Computed values

Crystal  Case  Functional  Remark  Result
sublimation 1/2 Ga2(C7H16NO2)2(Me)4(s) → GaC9H22NO2(g) (C7H16NO2 has SMILES COCCNCC(C)(C)[O-])  hypothetical molecular crystal isostructural with its aluminum counterpart, space group P$\bar{1}$, 2 formula units per primitive cell  r2SCAN-D4//rev-vdW-DF2  the same calculation in rev-vdW-DF2 missed its lab check on differences between like compounds  sublimation energy excluding zero-point and thermal contributions 116.5 kJ mol⁻¹; ΔH$_{subl}$ at 298 K (est., static energy less 2RT) 111.6 kJ mol⁻¹
sublimation 1/2 Ga2(CH2SiMe3)4(OiPr)2(s) → GaC11H29OSi2(g) (CH2SiMe3 has SMILES C[Si](C)(C)[CH2-])  hypothetical molecular crystal isostructural with its indium counterpart, space group P$\bar{1}$, 2 formula units per primitive cell  PBE0-D4//rev-vdW-DF2  the same calculation in rev-vdW-DF2 missed its lab check on differences between like compounds  sublimation energy excluding zero-point and thermal contributions 160.3 kJ mol⁻¹; ΔH$_{subl}$ at 298 K (est., static energy less 2RT) 155.4 kJ mol⁻¹
solid Mg(C14H29OSi2)2 (C14H29OSi2 has SMILES C[Si](C)(C)[CH-]C=C(CC1CCCO1)[Si](C)(C)C)  molecular crystal, space group Pccn, 4 formula units per primitive cell  rev-vdW-DF2  this method missed its lab check on differences between like compounds; this functional's sublimation energies depend on the pseudopotentials  sublimation energy excluding zero-point and thermal contributions 175.1 kJ mol⁻¹; ΔH$_{subl}$ at 298 K (est., static energy less 2RT) 170.1 kJ mol⁻¹; negative of the intermolecular lattice energy 191.3 kJ mol⁻¹; monomer relaxation energy E(optimized) − E(crystal geometry) -16.2 kJ mol⁻¹
solid Dy(C5Me5)2(C5HMe4) (C5HMe4 has SMILES Cc1c(C)c(C)[cH-]c1C)  P$\bar{1}$ molecular crystal with 4 formula units in the primitive unit cell  PBE0-D4//rev-vdW-DF2  the same calculation in rev-vdW-DF2 missed its lab check on differences between like compounds  sublimation energy excluding zero-point and thermal contributions 129.0 kJ mol⁻¹; ΔH$_{subl}$ at 298 K (est., static energy less 2RT) 124.0 kJ mol⁻¹; D4 dispersion correction to the static sublimation energy 152.0 kJ mol⁻¹
sublimation 1/2 Mg2(C9H20NSi)4(s) → MgC18H40N2Si2(g) (C9H20NSi has SMILES C[Si](C)(C)[N-]C1CCCCC1)  molecular solid crystallizing in P$\bar{1}$, primitive cell containing 1 formula unit  rev-vdW-DF2  this method missed its lab check on differences between like compounds; this functional's sublimation energies depend on the pseudopotentials  sublimation energy excluding zero-point and thermal contributions 207.4 kJ mol⁻¹; solid-to-gas enthalpy change at 298 K 201.2 kJ mol⁻¹
solid Cu(C5H2F7N2)2 (C5H2F7N2 has SMILES N=C(C(F)=C([NH-])C(F)(F)F)C(F)(F)F)  P42/n molecular crystal with 4 formula units in the primitive unit cell  rev-vdW-DF2  this method missed its lab check on differences between like compounds; this functional's sublimation energies depend on the pseudopotentials  sublimation energy excluding zero-point and thermal contributions 111.1 kJ mol⁻¹; solid-to-gas enthalpy change at 298 K 106.6 kJ mol⁻¹; negative of the intermolecular lattice energy 120.8 kJ mol⁻¹; monomer relaxation energy E(optimized) − E(crystal geometry) -9.7 kJ mol⁻¹
solid Zr(iPr-amd)2Cl2  P21/c molecular crystal with 8 formula units in the primitive unit cell  r2SCAN+rVV10//rev-vdW-DF2  the same calculation in rev-vdW-DF2 missed its lab check on differences between like compounds  sublimation energy excluding zero-point and thermal contributions 143.6 kJ mol⁻¹; ΔH$_{subl}$ at 298 K (est., static energy less 2RT) 138.6 kJ mol⁻¹
solid C4HF10Sb (SMILES FC(F)(F)[C](F)(F)[SbH][C](F)(F)C(F)(F)F)  type: molecular crystal, space group: P21/c, Z (primitive): 4, model: ordered (actual crystal disordered)  rev-vdW-DF2  this method missed its lab check on differences between like compounds; this functional's sublimation energies depend on the pseudopotentials  sublimation energy excluding zero-point and thermal contributions 62.8 kJ mol⁻¹; solid-to-gas enthalpy change at 298 K 58.1 kJ mol⁻¹; negative of the intermolecular lattice energy 64.0 kJ mol⁻¹; monomer relaxation energy E(optimized) − E(crystal geometry) -1.2 kJ mol⁻¹
solid Pr(C5H4SiMe3)3 (C5H4SiMe3 has SMILES C[Si](C)(C)c1cc[cH-]c1)  molecular lattice, primitive orthorhombic, sp. gr. Pbca, Z = 8  rev-vdW-DF2  this method missed its lab check on differences between like compounds; this functional's sublimation energies depend on the pseudopotentials  sublimation energy excluding zero-point and thermal contributions 152.2 kJ mol⁻¹; ΔH$_{subl}$ at 298 K (est., static energy less 2RT) 147.2 kJ mol⁻¹; negative of the intermolecular lattice energy 165.4 kJ mol⁻¹; monomer relaxation energy E(optimized) − E(crystal geometry) -13.3 kJ mol⁻¹
solid Zr(C5H9N2)4 (C5H9N2 has SMILES CC(=N)C=C(C)[NH-])  molecular crystal, space group P21/c, 8 formula units per primitive cell  PBE0-D4//rev-vdW-DF2  the same calculation in rev-vdW-DF2 missed its lab check on differences between like compounds  sublimation energy excluding zero-point and thermal contributions 143.7 kJ mol⁻¹; ΔH$_{subl}$ at 298 K (est., static energy less 2RT) 138.7 kJ mol⁻¹; D4 dispersion correction to the static sublimation energy 165.0 kJ mol⁻¹
solid CB4F6O (SMILES [O+]#C[B-](B(F)F)(B(F)F)B(F)F)  molecular crystal, space group P21/c, 8 formula units per primitive cell  r2SCAN-D4//rev-vdW-DF2  the same calculation in rev-vdW-DF2 missed its lab check on differences between like compounds  sublimation energy excluding zero-point and thermal contributions 77.7 kJ mol⁻¹; solid-to-gas enthalpy change at 298 K 73.1 kJ mol⁻¹; D4 dispersion correction to the static sublimation energy 28.5 kJ mol⁻¹
solid Hf(C5Me5)2H2  molecular crystal, space group P21212, Z = 8 per primitive cell, hypothetical packing taken from the Zr analogue  rev-vdW-DF2  this method missed its lab check on differences between like compounds; this functional's sublimation energies depend on the pseudopotentials  sublimation energy excluding zero-point and thermal contributions 123.6 kJ mol⁻¹; ΔH$_{subl}$ at 298 K (est., static energy less 2RT) 118.7 kJ mol⁻¹; negative of the intermolecular lattice energy 127.5 kJ mol⁻¹; monomer relaxation energy E(optimized) − E(crystal geometry) -3.9 kJ mol⁻¹